Calculations on the surface reaction CH3N_ads → CH3_ads + N_ads on CoSi(100), Co/Si termination with harmonic transition-state theory on r2SCAN+rVV10//rev-vdW-DF2 (remark: the same calculation in rev-vdW-DF2 missed its lab check on barriers; the energy of spin polarization is rev-vdW-DF2's; the slab's lower magnetic state isn't used) yield a log₁₀(k_−1/s⁻¹), reverse step, per site with θ = 1 for each reacting adsorbate, T = 300 °C of 0.2.

Calculations on conversion of surface-bound cyclo[CCCH(O)CHCH] to cyclo[CCCCH(O)CH] by O adatoms, with OH* as co-product, on Ru(10-15) with RPBE//rev-vdW-DF2 (remark: not checked against measurements) yield a ΔEr (each adsorbed species calculated separately) of 0.44 eV.

With transition-state theory on rev-vdW-DF2//r2SCAN+rVV10, we obtain for the etch step (*O)2Si(OH)2 + COF2(g) → (*O)2SiF(OH) + COF(OH)(g) (COF2 replacing OH) on α-quartz SiO2(0001) with 9.7 geminal silanols per nm² (1.44 nm² cell) (remark: r2SCAN+rVV10 missed its lab check on barriers) a log10(rate/s⁻¹) per free site, from the gas at 1 Torr and 25 °C of -12.8, a log10(rate/s⁻¹) per free site, from the gas at 1 Torr and 250 °C of -7.3, a log10(rate/s⁻¹) per free site, from the gas at 1 Torr and 600 °C of -4.2, a log10 of the surface reaction rate constant in s⁻¹ at 25 °C, from the adsorbed state of -5.4 and a log10 of the surface reaction rate constant in s⁻¹ at 250 °C, from the adsorbed state of 1.3.

With r2SCAN+rVV10, we obtain for t-ZrO2:Nd (P42/nmc) with 12.5% Nd on the cation sublattice and 3.12% charge-compensating V_O on the O sublattice (σ = 0, single SQS configuration, Zr28Nd4O62) (remark: not checked against measurements) a Hill-averaged bulk modulus of 198 GPa and a G_VRH of 71 GPa.

With LAK + Boltzmann transport with a constant mean free path, we obtain for Hf5Ge3 (space group P63/mcm) (r2SCAN structure) (remark: the same calculation in r2SCAN missed its lab check) a low-field ordinary Hall constant at 295 K for a field applied along the a direction (positive if hole-like) of -2.04 ×10⁻¹⁰ m³/C, a normal Hall coefficient at 295 K in a weak magnetic field parallel to c (negative for n-type conduction) of 2.39 ×10⁻¹⁰ m³/C and an orientationally averaged weak-field ordinary Hall coefficient at 295 K of -0.563 ×10⁻¹⁰ m³/C.

With r2SCAN with HSE06 band edges + a polaron self-interaction correction, we obtain for Gd on Si's site in ZrSiO4 (space group I41/amd) (in the growth that favours it most, with chemical potentials relative to the elements of -8.08 eV for Gd and -7.11 eV for Si) (remark: not converged with the cell's size; the guest's 4f shell is frozen; not checked against measurements) a formation energy at the VBM for charge state 0 of 5.66 eV.

Calculations on a P_{Si} center in orthorhombic disilicon dinitride oxide (space group Cmc21) (charge 0, spin 1/2, about C1 symmetry, nucleus: O with 1 Si at 1.65 Å and 1 P at 1.69 Å, 1.69 Å from the atom with the most spin) with HSE06 (remark: this charge is never the stable one) yield a ¹⁷O principal hyperfine coupling constant (smallest in magnitude) of -102 MHz, a principal component of A(¹⁷O) with the second-largest magnitude of -105 MHz, a largest-magnitude principal value of the ¹⁷O hyperfine tensor of -184 MHz and a core-polarization contribution to the ¹⁷O isotropic hyperfine coupling constant of 19.9 MHz.

With PBEsol, we obtain for a SrTiO3/BaTiO3 superlattice (perovskite structure, (001) orientation) (3 and 1 cation planes in turn, stress-free, space group Pc, pseudocubic axes a ≤ b, single domain at 0 K and fixed strain) (remark: the same calculation in r2SCAN+rVV10 missed its lab check; seems to include a switch that may be irreversible; the cell is polar, so this may be a frozen ferroelectric's response; omits the quantum motion that keeps real SrTiO3 non-polar) a cross-plane relative permittivity εr between applied fields of ±1 MV/cm of 272, a polarization induced by 1 MV/cm (normal to the layers, in the stiffer sense) of 9.27 μC/cm², an energy density stored at 1 MV/cm (normal to the layers, in the stiffer sense) of 3.97 J/cm³, a polarization induced by 1 MV/cm (normal to the layers, in the softer sense) of 38.77 μC/cm² and an energy density stored at 1 MV/cm (normal to the layers, in the softer sense) of 3.44 J/cm³.

Calculations on Cu on Hf's site in HfZrO4 (space group Pc) (polar orthorhombic phase, Hf and Zr in alternate (001) planes, charge -3, atom: Zr with 7 O at 2.06 to 2.28 Å, 3.2 Å from the defect) with HSE06 ΔSCF on r2SCAN geometries (remark: such values missed their lab check, which had only other elements) yield a Zr 3d XPS chemical shift relative to the defect-free host of -0.74 eV.

Calculations on gaseous C4H5N2 (SMILES C[N+]1=[C-][N]C=C1) with ωB97M-V//ωB97X-D3(BJ) (remark: not checked against measurements) yield an electron affinity E(optimized neutral) − E(optimized anion) of 1.79 eV.

Calculations on an Ag_{C} center in 4H-carborundum (at the 2b Wyckoff position with 4 Si nearest neighbours, average distance 1.88 Å) with r2SCAN (remark: the spin is unsure) yield an unpaired electron count at charge +3 of 0.0, an unpaired electron count at charge +2 of 1 and an unpaired electron count at charge -1 of 0.0.

Calculations on In on Si's site next to interstitial Co in diamond cubic Si (space group Fd-3m) (in its lowest form at each charge) with DD-r2SCAN yield an algebraically smallest eigenvalue of Pij, the elastic dipole tensor, in the 0 charge state (positive if the crystal expands) of 7.2 eV, a median of the three elastic dipole tensor eigenvalues for the defect with charge 0 (positive when the crystal tends to expand) of 7.2 eV and a P1 in the 0 charge state (elastic dipole principal values ordered P1 ≥ P2 ≥ P3, positive for dilatation of the crystal) of 11.1 eV.

Calculations on a Ti vacancy in a stack of amorphous SiO2 between TiN(001) electrodes with 1.7 more O per nm² (site in the electrode's interface layer (interface 1), CN(N) = 5, 8.6×10¹³ cm⁻²) with PBEsol (remark: one site in one model; not checked against measurements) yield a formation energy at the electrode's Fermi level (against hcp Ti) of 4.13 eV.

Calculations on the etch step *IrCl3 + *Cl → IrCl4(g) (the Ir is an adatom, and takes Cl from the terrace) on Ir(111) bearing 1.0 terrace Cl per nm² (surface unit cell of 1.02 nm²) with RPBE//r2SCAN+rVV10 (remark: not checked against measurements; the open-shell product is less sure) yield an effective barrier including desorption, defined as the largest rise from any state to a later state of 2.68 eV.

With r2SCAN, we obtain for an O atom (bonded to 4 In; 2.53 Å from the defect) at an O vacancy (charge 0; the missing O was bonded to 4 In; nearest metals In at 2.0 Å, In at 2.0 Å, In at 2.4 Å, In at 2.7 Å and In at 4.0 Å) in amorphous In2O3 (remark: such values missed their lab check; a learned potential made the glass; it may ionize in a larger cell) a ¹⁷O quadrupole coupling C_Q (eQV_zz/h) of 1.12 MHz and a quadrupolar asymmetry parameter ηQ of 0.83.

Calculations on Cu on Al's site in α-Al2O3 (space group R-3c) (in its lowest form at each charge) with HSE06 (remark: the supercell may bias an open shell's anisotropy; not checked against measurements) yield a thermodynamic transition level ε(-1/-2) relative to the valence band maximum at a hydrostatic volumetric strain of -1.5% of 5.230 eV, a thermodynamic transition level ε(-1/-2) relative to the valence band maximum at a hydrostatic volumetric strain of +1.5% of 5.024 eV, a CTL (-1/-2) referenced to the valence band edge, -2% in-plane biaxial strain on (001) of 5.320 eV, a CTL (-1/-2) referenced to the valence band edge, +2% in-plane biaxial strain on (001) of 4.717 eV, a defect level E(-1/-2) − Ev in the most stable orientation, uniaxially stressed along [100] to -1% strain of 5.182 eV and a defect level E(-1/-2) − Ev in the most stable orientation, uniaxially stressed along [100] to +1% strain of 5.077 eV.

Calculations on an In atom (bonded to 4 O and 1 H; to 5 O without the defect; 1.91 Å from the defect) at an O vacancy holding one H (charge -1; as H on metal; the missing O was bonded to 2 In and 1 Ga; nearest metals Ga at 1.7 Å, In at 1.9 Å, Ga at 3.3 Å, Zn at 3.6 Å and In at 3.7 Å) in amorphous InGaZnO4 of low density (4.75 g/cm³) with HSE06 on r2SCAN geometries (remark: such values missed their lab check, which had only other elements; a learned potential made the glass; it may ionize in a larger cell; metals trap two of the electrons, and in HSE06 such forms are almost never as stable as charge +1) yield a ¹¹⁵In quadrupolar coupling constant C_Q of -89 MHz.

Calculations on the gas-phase dissociative ionization e⁻ + Ni(allyl)2 → Ni(allyl)⁺ + allyl + 2 e⁻ with PBE0-D3(BJ)//ωB97X-D3(BJ) (remark: not checked against measurements) yield a thermochemical threshold Eth(0 K) of 10.03 eV.

With HSE06, we obtain for a Tc_{Zr} center in monoclinic zirconium(IV) oxide (space group P21/c) (most stable geometry for each charge state) (remark: not checked against measurements) a relaxation volume ΔV_rel of the 0 charge state of -1.9 Å^3.

With rev-vdW-DF2, we obtain for CH2CCHC adsorbed on Si-terminated PtSi(011) (axes b < a < c) a shortest C–Si bond length between adsorbate and surface of 1.80 angstrom, a shortest C–Pt bond length between adsorbate and surface of 2.23 angstrom, a longest C-C bond length in the adsorbate of 1.46 angstrom and a longest intra-adsorbate C-H bond length of 1.10 angstrom.

With harmonic transition-state theory on RPBE//rev-vdW-DF2, we obtain for cleavage of hydrogen from surface-bound Ta(CH3)3Cl2, with Ta(CH2)(CH3)2Cl2 and H both staying adsorbed, on TaSi2(10-12) terminated by silicon (remark: the barrier may be too low, as DFT didn't follow the whole path; the reactant is unbound in this method, so this means little) a log10(k1/s⁻¹), forward step, T = 200 °C of 8.5, a log10(k1/s⁻¹), forward step, T = 300 °C of 9.3 and a log10(k1/s⁻¹), forward step, T = 400 °C of 9.9.

Calculations on AB-type thermal ALD of Rh on Rh(211) (A = [RhCl(CO)2]2, B = O3) (doses: 10 Pa for 2 s then 100 Pa for 10 s, with 5 s purges) with a mean-field microkinetic model on r2SCAN+rVV10//rev-vdW-DF2 (worse than guessing on published processes) (remark: this model missed its lab check; every site acts as a step edge in the model; the model has no sink for the precursor's carbon, so any that stays limits growth; saturation is unsure, as dense layers rebuild the surface; the slab's lower magnetic state isn't used; self-limited growth; growth may be false, as it's under a layer whose volatility is assumed) yield a net Rh growth per cycle at 200 °C of 3.0 atoms/nm².

With r2SCAN, we obtain for an O atom (neighbours In at 2.15 Å (which has 5 O), In at 2.23 Å (5 O), In at 2.27 Å (6 O), In at 2.27 Å (6 O)) in amorphous In-Ga-Zn oxide (In:Ga:Zn = 2:1:1) (defect-free, quenched sample 7) (remark: not checked against measurements; a learned potential made the glass) an initial-state ΔBE(O 1s) vs. the O mean in the defect-free film of 0.04 eV.

With scalar-relativistic PBE0, we obtain for a two-atom system of uncharged Ca and Ru in free space (lowest electronic state found, relative to the separated-atom limit) (remark: not checked against measurements) an interaction energy at a separation of 2 Å of -0.705 eV.

With HISS, we obtain for substitutional Cl at the O site in a-InGaZnO with In:Ga:Zn = 4:2:3 (at an O site with original In–O bond lengths of 2.07, 2.10 and 2.17 Å) (remark: a learned potential made the glass; not checked against measurements; one site in one model) a reaction energy Er for occupying the vacant O site from ½Cl2 (charge state going from 0 to +1, electron chemical potential at the CBM, negative if downhill) of -1.68 eV and a reaction energy Er for occupying the vacant O site from ½Cl2 (charge state going from +2 to +1, electron chemical potential at the CBM, negative if downhill) of -2.08 eV.

Calculations on P segregant at the N-terminated Mo(110)/TiN(111) coincidence interface (0.98 nm² of interface per solute atom, surface cell ratio 14:13, relative rotation 0.8°, residual TiN strain 0.2% / -2.7%) with r2SCAN (remark: this method missed its lab check; an idealized interface, with no sites tried inside the TiN; the fracture surfaces are metastable) yield a Rice-Wang change in work of separation per solute atom, solute on the TiN fracture surface (negative if embrittling) of -1.70 eV and a solute effect on work of separation, ΔW_sep per unit area, solute on the TiN cleavage surface of -0.28 J m-2.

Calculations on the gas-phase dissociative electron attachment e⁻ + YHEt2 → YHEt⁻ + C2H5 with r2SCAN-D4//ωB97X-D3(BJ) (remark: not checked against measurements) yield a thermochemical threshold Eth(0 K) of 1.94 eV.

With PBEsol on r2SCAN+rVV10 geometries, we obtain for perovskite CaTiO3 with 1 Si for Ti in 8 formula units (stress-free, space group P-1, pseudocubic axes a ≤ b ≤ c) (remark: this method missed its lab check) an ε∞,aa of 6.01, a high-frequency relative permittivity ε∞ in the b direction of 6.00 and an ε∞ along c of 6.00.

Calculations on an O atom (bonded to 2 In and 1 Ga; 2.99 Å from the defect) at interstitial H (charge -1; as H on metal; nearest metals Ga at 1.8 Å, In at 1.9 Å, Ga at 2.8 Å, In at 3.1 Å and In at 3.3 Å) in amorphous phase of In-Ga-Zn-O with 2:2:1 cation stoichiometry with r2SCAN (remark: such values missed their lab check; a learned potential made the glass; usually not the lowest form at this charge) yield a ¹⁷O quadrupole coupling C_Q (eQV_zz/h) of 4.87 MHz and a quadrupolar asymmetry parameter ηQ of 0.59.

With PBEsol + Landauer transport, we obtain for the bcc Mo/fcc Rh heterointerface with Mo(110) ∥ Rh(111) as the contact planes (bottom-to-top order, 9:11 surface-cell match, maximum strain 2.2%, 5° twist between close-packed rows of successive crystals) (remark: the same calculation in r2SCAN missed its lab check; an idealized interface) a specific resistance of 0.886 fΩ m², an average reflection probability R for electrons incident from the lower Mo side of 44.2 %, an average electron reflection coefficient, incident from the top Rh of 71.3 % and a conductance per area from the Landauer formula of 0.6515 ×10¹⁵ S/m².

With r2SCAN+rVV10 with PBEsol's Born charges and ε∞, we obtain for a (001)-oriented TiO2/SiO2 superlattice in the rutile structure (7 then 1 cation planes per repeat, cell relaxed to zero stress and then held fixed, C2/m symmetry, axes referred to ideal rutile with a ≤ b, one domain, 0 K) (remark: this method missed its lab check; undoped rutile TiO2 comes out much too soft) a minimum principal static relative permittivity of 94.2, a median eigenvalue of the static permittivity tensor εs of 106 and a largest principal static dielectric constant of 138.

Calculations on O interstitial in an amorphous Ga-Zn mixed oxide (Ga:Zn = 5:1 by moles of metal) (at a site where it relaxes in charge state 0 to a peroxide ion, with O–Ga bonds of 2.06 and 2.07 Å on one O and 1.93 and 2.06 Å on the other) with DD-PBE0 (remark: a learned potential made the glass; not checked against measurements, and a related check on crystals missed; a single hole may be bound too weakly; one site in one model) yield an Ec − ε(0/−1) of 1.58 eV, an Ec − ε(−1/−2) of 2.83 eV, an ε(0/−1) − Ev of 3.08 eV and an ε(−1/−2) − Ev of 1.82 eV.